Calculated properties

* Rb2LiTiCl6 in P-3m1, neutral Ti interstitial, 30-atom cell, from the pure elements: PBEsol formation enthalpy 1.4 eV
* La4GaSb in C2/c, neutral Ga vacancy, 24-atom cell, from the pure elements: PBEsol formation enthalpy 2.1 eV
* Co2AuS4 in No. 141, neutral S vacancy, 28-atom cell, from the pure elements: optB88-vdW (remark: doubtful: it includes the strain energy of another functional's geometry) formation enthalpy 2.1 eV
* MgSc2Al9 in No. 123, neutral antisite Mg on the Sc sublattice, 48-atom cell, from the pure elements: PBEsol formation enthalpy 2.0 eV
* MgPtAl5 in No. 123, neutral Al vacancy (12-fold site), 28-atom cell, from the pure elements: PBEsol (remark: doubtful) formation enthalpy 1.5 eV
* In2Ga2Al3N7 in No. 160, neutral N vacancy (site 4 of 7), 42-atom cell, from the pure elements: r2SCAN formation enthalpy 2.0 eV
* Si9C in No. 82, neutral interstitial H, 30-atom cell, Si-rich: PET-MAD-S 1.6 (machine-learned potential) formation enthalpy 1.3 eV
* Ba8Pt3Pd2 in C2/m, neutral Pd vacancy, 26-atom cell, from the pure elements: PBEsol formation enthalpy 0.5 eV
* ScVPd14 in No. 123, neutral Pd vacancy (site 1 of 5), 32-atom cell, from the pure elements: MACE-MPA-0 (machine-learned potential) formation enthalpy 1.3 eV
* alpha-PbBiVO5, neutral Bi vacancy, 32-atom cell, from the pure elements: PBEsol formation enthalpy 5.7 eV
* Ti5Ga2N3 in R-3m, neutral Ti vacancy (site 2 of 3), 40-atom cell, from the pure elements: r2SCAN formation enthalpy 3.3 eV
* KBa2TlI6 in No. 146, neutral I vacancy (site 1 of 2), 30-atom cell, from the pure elements: r2SCAN formation enthalpy 3.7 eV
* SrLaRu2Si2 in P4mm, neutral Si vacancy (site 2 of 2), 24-atom cell, from the pure elements: LDA (remark: doubtful: it includes the strain energy of another functional's geometry) formation enthalpy 3.7 eV
* Mg6YAg4 in No. 187, neutral Ag vacancy (9-fold site), 33-atom cell, from the pure elements: PBEsol formation enthalpy 0.6 eV
* Sn3GeS2Se6 in No. 156, neutral antisite Ge on the S sublattice (site 1 of 2), 36-atom cell, from the pure elements: PET-OMAD-S+D3(BJ) (machine-learned potential) (remark: doubtful: it relaxed to a cell whose proportions differ from the given one's by over 8%) formation enthalpy 1.4 eV
* AlMoCN in No. 156, neutral C vacancy, 36-atom cell, from the pure elements: MACE-MPA-0 (machine-learned potential) formation enthalpy 1.2 eV